{"compound": "Cs2CaCd2S4", "space_group": "C2/m", "system": "neutral S vacancy (3-fold site), 36-atom cell, from the pure elements", "method": "HSE06 hybrid DFT", "remark": "doubtful: it includes the strain energy of another functional's geometry", "ΔEf [eV]": 2.63}
{"compound": "Ba-Mg-Ag compound Ba2Mg3Ag", "space_group": "R-3m, no. 166", "system": "neutral vacancy on the magnesium sublattice (V_{Mg}), relative to the pure elements, supercell of 24 atoms", "method": "r2SCAN meta-GGA", "ΔEf [eV]": 0.73}
{"compound": "Sr2Pt4NiSi3", "space_group": "P-4m2", "system": "neutral Si vacancy (5-fold site), 30-atom cell, from the pure elements", "method": "HSE06 hybrid DFT", "remark": "doubtful: it includes the strain energy of another functional's geometry", "ΔEf [eV]": 1.64}
{"compound": "AuAlS2 (gold aluminum sulfide)", "space_group": "R-3m, no. 166", "system": "neutral vacancy on the gold sublattice (V_{Au}), relative to the pure elements, supercell of 64 atoms", "method": "PET-OMAD-S (machine-learned potential)", "ΔEf [eV]": 0.46}
{"compound": "CdSnO2 (cadmium tin oxide)", "space_group": "P1, no. 1", "system": "neutral vacancy on the tin sublattice (V_{Sn}) (site 1 of 3), relative to the pure elements, supercell of 24 atoms", "method": "SevenNet-l3i5+D3(BJ) (machine-learned potential)", "ΔEf [eV]": 4.13}
{"compound": "AlAsSe3", "space_group": "C2/m", "system": "neutral Al vacancy, 30-atom cell, from the pure elements", "method": "r2SCAN+rVV10", "ΔEf [eV]": 3.60}
{"compound": "Ba-Sr-Pd-Sn compound Ba2SrPd4Sn3", "space_group": "P-4m2, no. 115", "system": "neutral vacancy on the palladium sublattice (V_{Pd}) (site 2 of 3), relative to the pure elements, supercell of 30 atoms", "method": "MACE-MPA-0 (machine-learned potential)", "ΔEf [eV]": 1.18}
{"compound": "PtPdNi4", "space_group": "F-43m", "system": "neutral H interstitial, 24-atom cell, from the pure elements", "method": "GGA-PBEsol", "ΔEf [eV]": 0.06}
{"compound": "RuPt4NiGe4", "space_group": "Amm2", "system": "neutral Ge vacancy (next to 2 Ni, 4 Pt and 2 Ru), 30-atom cell, from the pure elements", "method": "GGA-PBEsol", "ΔEf [eV]": 2.34}
{"compound": "Y-Zn-Al compound Y3Zn2Al7", "space_group": "R-3m, no. 166", "system": "neutral antisite zinc on the aluminum sublattice (Zn_{Al}) (6-fold site), relative to the pure elements, supercell of 48 atoms", "method": "PET-OMAD-S (machine-learned potential)", "ΔEf [eV]": 0.01}
{"compound": "Pd-Cu-In compound Pd9CuIn2", "space_group": "P4/mmm, no. 123", "system": "neutral vacancy on the palladium sublattice (V_{Pd}) (site 1 of 4), relative to the pure elements, supercell of 24 atoms", "method": "r2SCAN+D3(BJ)-ATM", "ΔEf [eV]": 1.19}
{"compound": "K3WS4 (potassium tungsten sulfide)", "space_group": "I-43m, no. 217", "system": "neutral vacancy on the tungsten sublattice (V_{W}), relative to the pure elements, supercell of 32 atoms", "method": "r2SCAN-L", "remark": "doubtful: it includes the strain energy of another functional's geometry", "ΔEf [eV]": 4.11}